Calculated properties

ordered Mg0.5Zn0.5O (Cm), uniaxial strain ε = +1.5% along [001] | PW91 (remark: doubtful: it includes the strain energy of another functional's geometry) | energy relative to the unstrained structure: 0.888 meV per atom
ordered SnS0.5Te0.5 (Pm) | PBEsol | lattice parameter a: 4.445 angstrom | unit-cell edge length b: 4.232 angstrom | c lattice constant: 6.206 angstrom | ρ: 5.684 g/cc | mean NN distance: 2.759 angstrom | β (conventional cell): 96.45 deg
Ge3Sn3N8 (P-6) | PET-OMat-S (machine-learned potential) (remark: without LO-TO splitting) | maximum zone-center phonon frequency (no LO-TO splitting): 810 cm-1
SnGeS2Se2, nanosheet | PBEsol | valence band maximum below the vacuum level: 5.79 eV